First-principles data

formula  space group  case  functional  remark  result
Ta  Im-3m  bismuth diffusion via vacancies, substitutional on the Ta site, paired with V_Ta  r2SCAN  -  Bader charge on Bi in the most stable configuration -0.83 e; magnetic moment of Bi in the lowest-energy state 0 Bohr magnetons; relaxation volume in the lowest-energy state -1.6 Å3; d_min(Bi-Ta) in the lowest-energy configuration 2.95 Å
diamond-cubic Ge  Fd-3m  Bi on Ge's site next to interstitial F, at the measured lattice, charge 0, atom: Bi with 4 Ge at 2.68 to 2.80 Å, part of the defect  r2SCAN  -  QTAIM atomic charge of Bi in the ground state 0.03 e
Bi_W substitutional defect in amorphous W4N  -  mean value over the sites sampled  r2SCAN  a learned potential made the glass  Bader charge of Bi -0.26 e; Bi Bader volume 20.6 Å3; local moment on the Bi atom 0 Bohr magnetons; nearest-neighbour distance from Bi 2.66 Å
amorphous W2C with one added Bi atom  -  seeded in the largest open-volume sites and relaxed, site-averaged  r2SCAN  a learned potential made the glass  Bader charge of Bi at the transition state of the easiest hop 0.13 e; VB(Bi) at the TS of the lowest-Ea hop 19.9 Å3; Bi magnetic moment at the saddle point of the easiest hop 0 Bohr magnetons; d_min(Bi–X), X = any atom, at the lowest-energy-barrier saddle point 2.49 Å